formula  space group  case  functional  remark  result
TiCoAgAl  P4mm  -  PET-OMat-S (machine-learned potential)  -  enthalpy of formation -0.30 eV per atom
Ag3Cu2Al3  P3m1  (11-20) surface, 4.3 Å film  HSE06  -  calculated electronic band gap 0.00 eV
Ti3Cu4Al2  P-3m1  (11-20) surface, 6.4 Å film  r2SCAN  -  average nearest-neighbor distance 2.541 Å; distance between the top and bottom atomic planes of the slab 4.365 Å; shortest interatomic distance 2.502 Å
Ru2ZnAl3  P4/mmm  -  TM  doubtful: it includes the strain energy of another functional's geometry  enthalpy of formation -0.53 eV per atom
MgTaPd6  P4/mmm  neutral vacant Pd site (next to 4 Mg and 8 Pd), 32-atom cell, chemical potentials of the pure elements  HSE06  doubtful: it includes the strain energy of another functional's geometry  ΔEf 1.89 eV
(100)-oriented BaMgO2 surface  P4/nmm  11.8 Å slab  rigid-ion Morse (force field)  -  surface energy per unit area 1.05 J/m2
(11-20)-oriented VGe2 surface  P6_222  8.7 Å slab  BEEF-vdW  -  calculated electronic band gap 0.00 eV
MgZr2Sn  I4/mmm  (100) surface, 4.3 Å film  HSE06  -  calculated electronic band gap 0.00 eV